Simulation summary

Within SOGGA, ScZrRuPt in F-43m (+2% biaxial strain in the (001) plane, other dimensions held) (remark: without LO-TO splitting) is found to have a top zone-centre optical mode of 245 cm-1.
Within PBEsol, CuAl2-type CuIn<sub>2</sub> is found to have a lowest q = 0 optical phonon frequency ν<sub>opt</sub> (minus sign if imaginary) of 73.53 cm-1.
AlZn<sub>2</sub>LiS<sub>4</sub> in I-42m was studied in PBEsol, where its bulk modulus B<sub>0</sub> equals 63 GPa.
Within r²SCAN, In<sub>2</sub>AgAsS<sub>2</sub> in I-4m2 (at 2 GPa) (remark: without LO-TO splitting) is found to have a top zone-centre optical mode of 306 cm-1.